Computed values

hybrid DFT (HSE06) gives a Si dangling bond (backed by three O) with B in place of the Si near the interface of SiO2 on Si0.75Ge0.25(001) strained to Si (3.6 Å into the amorphous SiO2 from interface 2) (remark: one site in one model; shallow levels aren't counted) a charge state stable throughout the band gap of Si0.75Ge0.25 of 0.00 e.